Co(CO) adsorbate on the Co/Si-terminated CoSi(100) slab with a pre-existing Si adlayer of 13.7 atoms nm⁻², lateral cell area: 1.17 nm² | rev-vdW-DF2 | shortest Co–Si bond length between adsorbate and surface: 2.25 angstrom | minimum Co(ads)-Co(surf) bond distance: 2.59 angstrom | cobalt–carbon bond length in the adsorbate: 1.75 angstrom | carbon–oxygen bond length in the adsorbate: 1.16 angstrom
CoCp(CO)2 adsorbed on Co/Si-terminated CoSi2(110) | rev-vdW-DF2 | shortest Co–Si bond length between adsorbate and surface: 2.23 angstrom | minimum Co(ads)-Co(surf) bond distance: 2.49 angstrom | shortest C–Si bond length between adsorbate and surface: 1.99 angstrom | shortest C–Co bond length between adsorbate and surface: 2.01 angstrom | longest Co-C bond length in the adsorbate: 2.23 angstrom | longest C-C bond length in the adsorbate: 1.52 angstrom